1. Σ19 (331)[1-10] symmetric tilt grain boundary in L12 Al3Sc: r2SCAN nearest-neighbour Al–Al spacing (minimum) 2.63 angstrom, nearest-neighbour Al–Sc spacing (minimum) 2.78 angstrom, nearest-neighbour Sc–Sc spacing (minimum) 3.85 angstrom
2. Σ11 (441)/(-2-25)[1-10] asymmetric tilt grain boundary in fcc Al: r2SCAN (remark: a lower structure may exist) nearest-neighbour Al–Al spacing (minimum) 2.59 angstrom